{"formula": "WMoSSe3", "sg": "Pmn21", "case": "V substituting for Mo, 1 in 4", "xc": "r2SCAN+rVV10", "remark": "doubtful: it includes the strain energy of another functional's geometry", "ΔE_sub [eV]": 0.02}
{"formula": "B2AsSb(11-20) surface", "sg": "R3m, rhombohedral", "case": "8.9 Å film", "xc": "HSE06@PBE", "ionisation energy [eV]": 5.14}
{"formula": "ordered Mg0.75Zn0.25O", "sg": "P4/mmm, tetragonal", "case": "under +1.6% of biaxial strain in the (001) plane", "xc": "HSE03", "calculated largest spacing between adjacent energy levels near the Fermi level [eV]": 3.460, "calculated HOMO-LUMO gap [eV]": 3.460}
{"formula": "CrF2", "sg": "P21/c", "xc": "HSE06", "calculated band-gap energy [eV]": 3.72}
{"formula": "Sn2SSe3", "sg": "Pm", "case": "sheet, 2 layers", "xc": "PBE+D3", "remark": "doubtful", "electron affinity [eV]": 5.72}
{"formula": "potassium pentafluoroaluminate", "sg": "P4/mmm, tetragonal", "xc": "PBE", "elastic constant C44 [GPa]": 15.60, "Poisson's ratio (Voigt–Reuss–Hill average)": 0.267, "polycrystalline longitudinal elastic wave velocity vl [km/s]": 4.773, "isotropic aggregate VS [km/s]": 2.689, "ΘD (elastic) [K]": 348.6}
{"formula": "ZnTlGaO4", "sg": "R3m", "xc": "HSE06@PBE", "calculated largest spacing between adjacent energy levels near the Fermi level [eV]": 1.784, "calculated HOMO-LUMO gap [eV]": 1.784}
{"formula": "orthorhombic NiGe", "sg": "Pnma", "case": "(001) surface, 8.6 Å film", "xc": "LDA", "remark": "doubtful: it includes the strain energy of another functional's geometry", "γ_surf [J m-2]": 1.92}
{"formula": "B5N2P2As", "sg": "Cm, monoclinic", "case": "neutral missing B atom (site 2 of 5), 40-atom cell", "xc": "PBE", "displacement d_max of the most displaced host atom [angstrom]": 0.223}
{"formula": "alpha-RbAlF4", "sg": "P4/mbm", "case": "(100) surface, 10.4 Å film", "xc": "PBEsol", "remark": "doubtful: it includes the strain energy of another functional's geometry", "γ_surf [J m-2]": 0.47}
{"formula": "cadmium bromide", "case": "atomically thin sheet", "xc": "PBEsol", "ionisation energy [eV]": 7.18}
{"formula": "wurtzite gallium arsenide(11-20) surface", "case": "12.0 Å film", "xc": "PBEsol", "calculated band-gap energy [eV]": 1.10, "lab value": "bulk GaAs (phase not stated): band gap 1.4 eV (n+ layer, rounded value)"}